{"compound": "La2Sc3Ta4N11", "space_group": "C2/m", "system": "spin-unpolarized", "method": "PBE", "ΔHf [eV per atom]": -1.45}